DFT results

The reaction Sr-O + H2 → Sr-H + H-O of one molecule with one Sr-O bond in amorphous SrTiO3 (at one 2.36 Å bond picked as typical, with the attacked Sr bonded to 8 O, and the leaving O to 1 Ti and 3 Sr at angles of 102°, 110° and 118° to the bond) was studied in PBE0-D3(BJ) on r²SCAN+rVV10 geometries (remark: a learned potential made the glass), where its computed gap of the cell at Γ (before the molecule comes) equals 5.50 eV and its computed gap of the cell at Γ (with the molecule beside it, before it reacts) equals 5.49 eV.

Within PBE0-D3(BJ) on r²SCAN+rVV10 geometries, the reaction Si-C + H2S → Si-SH + H-C of one molecule with one Si-C bond in amorphous silicon oxycarbide with 9% C and no H (modelled as Si42C10O64) (at one 1.97 Å bond picked for a low product, with the attacked Si bonded to 3 O and 1 C, and the leaving C to 4 Si at angles of 100°, 110° and 111° to the bond) (remark: the glass is a bond-switching model) is found to have a computed gap of the cell at Γ (before the molecule comes) of 6.84 eV, a computed gap of the cell at Γ (with the molecule beside it, before it reacts) of 5.84 eV and a computed gap of the cell at Γ (in the product) of 6.42 eV.

The reaction Si-O + HF → Si-F + H-O of one molecule with one Si-O bond in Na2Si2O5 in the amorphous state (one representative site, d(Si–O) = 1.64 Å, ∠Si–O–Si = 130°, attacked Si bound to 4 O, leaving O to 2 Si) was studied in PBE0-D3(BJ) on r²SCAN+rVV10 geometries (remark: a learned potential made the glass; the highest of 2 saddles), where its computed gap of the cell at Γ (at the transition state) equals 5.96 eV.

Within PBE0-D3(BJ) on r²SCAN+rVV10 geometries, the reaction Si-Si + HCl → Si-Cl + H-Si of one molecule with one Si-Si bond in Si-rich a-SiN:H with 13 at.% H (Si52N56H16 model) (for a typical Si–Si bond of 2.28 Å, with 2 N and 2 Si neighbors on the attacked atom and 2 N and 2 Si on the leaving atom, whose other bonds make angles of 86°, 102° and 119° with this bond) (remark: the glass is a bond-switching model; the highest of 2 saddles; the attacked bond doesn't fully break) is found to have a computed gap of the cell at Γ (at the transition state) of 3.15 eV.

Within PBE0-D3(BJ) on r²SCAN+rVV10 geometries, the reaction Zr-O + HBr → Zr-Br + H-O of one molecule with one Zr-O bond in ZrO2 in the amorphous state (single reaction site picked for a low TS: breaking bond 1.94 Å, first shell of attacked Zr 6 O, first shell of leaving O 2 Zr, angle at leaving atom 150°) (remark: a learned potential made the glass) is found to have a computed gap of the cell at Γ (before the molecule comes) of 6.01 eV.

The reaction P-O + CH3OH → P-OCH3 + H-O of one molecule with one P-O bond in borophosphosilicate glass (Si28B6P4O75, B:P:Si = 3:2:14) (one scissile bond (1.56 Å, chosen for a low TS), attacked P center bound to 4 O, leaving-group O to 1 P and 1 Si at 147° to the scissile bond) was studied in PBE0-D3(BJ) on r²SCAN+rVV10 geometries (remark: the glass is a bond-switching model; the highest of 2 saddles; the H passes by way of another atom; a higher saddle may lie on the way), where its computed gap of the cell at Γ (at the transition state) equals 6.89 eV.

Within PBE0-D3(BJ) on r²SCAN+rVV10 geometries, the reaction Te-O + H2O → Te-OH + H-O of one molecule with one Te-O bond in TeO2 in the amorphous state (one representative site, d(Te–O) = 2.13 Å, ∠Te–O–Te = 132°, attacked Te bound to 4 O, leaving O to 2 Te) (remark: a learned potential made the glass) is found to have a computed gap of the cell at Γ (before the molecule comes) of 4.68 eV, a computed gap of the cell at Γ (with the molecule beside it, before it reacts) of 4.61 eV, a computed gap of the cell at Γ (at the transition state) of 4.62 eV and a computed gap of the cell at Γ (in the product) of 4.51 eV.

Within PBE0-D3(BJ) on r²SCAN+rVV10 geometries, the reaction S-S + CH3OH → S-OCH3 + H-S of one molecule with one S-S bond in GeS2 in the amorphous state (at one 2.06 Å bond picked for a low product, with the attacked S bonded to 1 S and 1 Ge, and the leaving S to 1 S and 1 Ge at an angle of 95° to the bond) (remark: a learned potential made the glass) is found to have a computed gap of the cell at Γ (before the molecule comes) of 3.00 eV, a computed gap of the cell at Γ (with the molecule beside it, before it reacts) of 3.08 eV and a computed gap of the cell at Γ (in the product) of 3.09 eV.

Within PBE0-D3(BJ) on r²SCAN+rVV10 geometries, the reaction Hf-O + H2S → Hf-SH + H-O of one molecule with one Hf-O bond in HfO2 in the amorphous state (single representative site, r(Hf–O) = 2.28 Å, 8 O on the attacked Hf, 4 Hf on the leaving O, angles to the bond 90°/97°/100°) (remark: a learned potential made the glass; the molecule falls apart with no barrier) is found to have a computed gap of the cell at Γ (in the product) of 5.88 eV.

The reaction Si-O + NH3 → Si-NH2 + H-O of one molecule with one Si-O bond in Hf2Si2O5N2 in the amorphous state (at one 1.61 Å bond picked for a low product, with the attacked Si bonded to 3 O and 1 N, and the leaving O to 1 Si and 1 Hf at an angle of 97° to the bond) was studied in PBE0-D3(BJ) on r²SCAN+rVV10 geometries (remark: a learned potential made the glass; the highest of 2 saddles), where its computed gap of the cell at Γ (at the transition state) equals 5.27 eV.

The reaction Se-Se + HBr → Se-Br + H-Se of one molecule with one Se-Se bond in GeSe2 in the amorphous state (single bond picked as typical, 2.34 Å, attacked Se with Se/Ge neighbour counts 1/1, leaving Se with Se/Ge counts 1/1, angle 102° to the bond) was studied in r²SCAN+rVV10 (remark: a learned potential made the glass; the attacked bond doesn't fully break), where its computed gap of the cell at Γ (in the product) equals 0.91 eV.

The reaction Ge-Se + NH3 → Ge-NH2 + H-Se of one molecule with one Ge-Se bond in GeSe in the amorphous state (a 2.4 Å bond chosen as representative, in a 94° Ge–Se–Ge bridge, with 2 Se and 2 Ge on the attacked Ge and 2 Ge on the leaving Se) was studied in PBE0-D3(BJ) on r²SCAN+rVV10 geometries (remark: a learned potential made the glass), where its computed gap of the cell at Γ (before the molecule comes) equals 1.92 eV, its computed gap of the cell at Γ (with the molecule beside it, before it reacts) equals 1.83 eV and its computed gap of the cell at Γ (in the product) equals 1.81 eV.

Within PBE0-D3(BJ) on r²SCAN+rVV10 geometries, the reaction Si-OH + HBr → Si-Br + H2O of one molecule with one Si-OH bond in Si36O75H6 model of amorphous SiO2 with a 1:6 OH-to-Si ratio (one representative site: d(Si–O) = 1.61 Å, ∠Si–O–H = 120°, attacked Si neighbors 4 O, leaving O neighbors 1 H + 1 Si) (remark: the glass is a bond-switching model; leaves out any barrier to the bond's final parting) is found to have a computed gap of the cell at Γ (at the transition state) of 6.11 eV.

The reaction Y-O + HCl → Y-Cl + H-O of one molecule with one Y-O bond in Y2O3 in the amorphous state (for one 2.19 Å Y–O bond chosen for its low-energy transition state, attacked Y coordinated by 6 O, leaving O by 3 Y, Y–O–Y angles 113° and 124° to that bond) was studied in PBE0-D3(BJ) on r²SCAN+rVV10 geometries (remark: a learned potential made the glass), where its computed gap of the cell at Γ (before the molecule comes) equals 5.98 eV.

Within PBE0-D3(BJ) on r²SCAN+rVV10 geometries, the reaction Ga-O + H2O → Ga-OH + H-O of one molecule with one Ga-O bond in InGaZnO4 in the amorphous state (at one 1.84 Å bond picked for a low transition state and for a low product, with the attacked Ga bonded to 4 O, and the leaving O to 2 Ga and 1 Zn at angles of 111° and 123° to the bond) (remark: a learned potential made the glass; the molecule splits at another bond first; the attacked bond doesn't fully break) is found to have a computed gap of the cell at Γ (in the product) of 3.36 eV.

Within r²SCAN+rVV10, the reaction Al-O + HCl → Al-Cl + H-O of one molecule with one Al-O bond in Al3O3N in the amorphous state (one site chosen for a low TS energy: bond length 1.81 Å, Al under attack bound to 4 O and 1 N, departing O bound to 3 Al at 102° and 130° from the bond) (remark: a learned potential made the glass; the molecule falls apart with no barrier; the attacked bond doesn't fully break) is found to have a computed gap of the cell at Γ (in the product) of 3.76 eV.

Within r²SCAN+rVV10, the reaction Si-C + H2S → Si-SH + H-C of one molecule with one Si-C bond in amorphous SiOCN with 11% H (modelled as Si40O40N18C10H14) (at one 2.03 Å bond picked for a low transition state, with the attacked Si bonded to 1 O, 1 N and 2 C, and the leaving C to 4 Si at angles of 99°, 115° and 116° to the bond) (remark: the glass is a bond-switching model) is found to have a computed gap of the cell at Γ (before the molecule comes) of 4.34 eV, a computed gap of the cell at Γ (with the molecule beside it, before it reacts) of 4.36 eV and a computed gap of the cell at Γ (in the product) of 3.99 eV.

The reaction Si-O + H2S → Si-SH + H-O of one molecule with one Si-O bond in La2Si2O7 in the amorphous state (one scissile bond of 1.58 Å chosen for a low-energy product, 4 O around the attacked Si, 1 Si and 2 La around the leaving O at 103° and 147° to the scissile bond) was studied in r²SCAN+rVV10 (remark: a learned potential made the glass), where its computed gap of the cell at Γ (before the molecule comes) equals 4.51 eV.

Within PBE0-D3(BJ) on r²SCAN+rVV10 geometries, the reaction Sn-O + H2 → Sn-H + H-O of one molecule with one Sn-O bond in ZnSnO3 in the amorphous state (one scissile bond of 1.96 Å chosen for a low-energy product, 5 O around the attacked Sn, 1 Sn and 2 Zn around the leaving O at 110° and 112° to the scissile bond) (remark: a learned potential made the glass) is found to have a computed gap of the cell at Γ (before the molecule comes) of 3.13 eV and a computed gap of the cell at Γ (with the molecule beside it, before it reacts) of 3.19 eV.

Within r²SCAN+rVV10, the reaction B-N + HBr → B-Br + H-N of one molecule with one B-N bond in a-BN with sp² hybridization (scission of a representative 1.48 Å bond, with 3 N around the attacked boron and 3 B around the leaving nitrogen, whose other bonds lie 105° and 108° from it) (remark: the glass is a bond-switching model; the highest of 3 saddles) is found to have a computed gap of the cell at Γ (at the transition state) of 2.69 eV.

The reaction Si-O + H2 → Si-H + H-O of one molecule with one Si-O bond in Zn2SiO4 in the amorphous state (one scissile bond of 1.65 Å chosen for a low-energy product, 4 O around the attacked Si, 1 Si and 2 Zn around the leaving O at 91° and 111° to the scissile bond) was studied in PBE0-D3(BJ) on r²SCAN+rVV10 geometries (remark: a learned potential made the glass; reducing the cations instead may be far more favourable), where its computed gap of the cell at Γ (at the transition state) equals 3.80 eV and its computed gap of the cell at Γ (in the product) equals 4.85 eV.

Within PBE0-D3(BJ) on r²SCAN+rVV10 geometries, the reaction Si-CH3 + CH3OH → Si-OCH3 + CH4 of one molecule with one Si-CH3 bond in OSG network (SiCOH) of composition Si30C10O55H30 with a third as many CH3 groups as silicon atoms (one site picked for a low-lying product, d(Si–C) = 1.83 Å, attacked Si bound to 3 O + 1 C, leaving C to 3 H + 1 Si, ∠Si–C–X = 110°, 111°, 112°) (remark: the glass is a bond-switching model) is found to have a computed gap of the cell at Γ (before the molecule comes) of 8.00 eV, a computed gap of the cell at Γ (with the molecule beside it, before it reacts) of 6.99 eV, a computed gap of the cell at Γ (at the transition state) of 6.88 eV and a computed gap of the cell at Γ (in the product) of 7.60 eV.

The reaction Si-Si + HCl → Si-Cl + H-Si of one molecule with one Si-Si bond in glassy SiO_x at x = 1.75 (Si40O70 structural model) (for a typical Si–Si bond of 2.38 Å, with 3 O and 1 Si neighbors on the attacked atom and 3 O and 1 Si on the leaving atom, whose other bonds make angles of 107°, 108° and 118° with this bond) was studied in PBE0-D3(BJ) on r²SCAN+rVV10 geometries (remark: the glass is a bond-switching model), where its computed gap of the cell at Γ (before the molecule comes) equals 6.54 eV, its computed gap of the cell at Γ (with the molecule beside it, before it reacts) equals 6.49 eV, its computed gap of the cell at Γ (at the transition state) equals 5.70 eV and its computed gap of the cell at Γ (in the product) equals 6.57 eV.

The reaction Al-O + CH3OH → Al-OCH3 + H-O of one molecule with one Al-O bond in amorphous LaAlO3 (at one 1.72 Å bond picked as typical, with the attacked Al bonded to 4 O, and the leaving O to 1 Al and 2 La at angles of 127° and 127° to the bond) was studied in PBE0-D3(BJ) on r²SCAN+rVV10 geometries (remark: a learned potential made the glass; the molecule splits at another bond first; the attacked bond doesn't fully break), where its computed gap of the cell at Γ (in the product) equals 6.05 eV.